Computed values

[PBEsol on HSE06 geometries] rutile SnO2, point defect Rh(Sn), charge +1, spin 1, about D2h symmetry, nucleus: Rh with 6 O at 1.94 to 1.96 Å, part of the defect and with the most spin (remark: transition-metal guests' couplings missed their lab check; the orbital term is left out, and may be large): Fermi contact hyperfine coupling of ¹⁰³Rh = 23.8 MHz, anisotropic ¹⁰³Rh hyperfine constant b (A∥ = a + 2b) = -9.25 MHz